- triclinic C28H24N2O4S4 (#2), at a pressure of 0.5 GPa: optB88-vdW conduction-band effective mass 2.06 m_0
- orthorhombic C4H10N2O4 (#56), +1% (010) biaxial strain: rVV10 conduction-band effective mass 3.26 m_0
- triclinic C8H5ClN4 (#2), -0.5% (001) biaxial strain: r²SCAN+D3(BJ) conduction-band effective mass 1.89 m_0
- tungsten molybdenum sulfide WMo2S6, two-dimensional structure, biaxial strain ε∥ = +4.5%: hybrid DFT (HSE06) conduction-band effective mass 0.27 m_0
- monoclinic niobium lead oxide Nb2PbO6 (#15): DFT (r2SCAN) conduction-band effective mass 2.02 m_0
- triclinic Li2ZnBr2I2 (#1): DFT (r2SCAN) conduction-band effective mass 0.42 m_0
- monoclinic SiH2Br2 (#15), at a pressure of 6 GPa: HISS conduction-band effective mass 0.43 m_0
- Nb2Co2GaAs (I-42d), on the lattice of Nb2Co2GaSb: DFT (r2SCAN) (remark: doubtful) conduction-band effective mass 1.46 m_0
- tetragonal cesium indium fluoride Cs2InF5 (#123): DFT (r2SCAN) conduction-band effective mass 0.61 m_0
- monoclinic PCl5 (#14): optPBE-vdW conduction-band effective mass 1.08 m_0
- monoclinic C6H10S2 (#14), +0.75% (001) biaxial strain: HISS conduction-band effective mass 0.83 m_0
- CdSiP2 (I-42d), -2.4% uniaxial strain along [110], other dimensions held: WC conduction-band effective mass 0.32 m_0
- monoclinic C6I6 (#14), -2.25% (001) biaxial strain, out-of-plane dimension fixed: r²SCAN+D3(BJ) conduction-band effective mass 0.63 m_0
- tetragonal Sr4ZnCdPb4O2S12 (#81): DFT (r2SCAN) conduction-band effective mass 0.21 m_0
- rhombohedral sodium bismuth titanium oxide NaBiTi2O6 (#146), -1.2% (0001) biaxial strain: DFT (r2SCAN) conduction-band effective mass 1.40 m_0
- monoclinic C2H2N6O4 (#14), at a pressure of 4 GPa: DFT (LDA) (remark: doubtful) conduction-band effective mass 4.94 m_0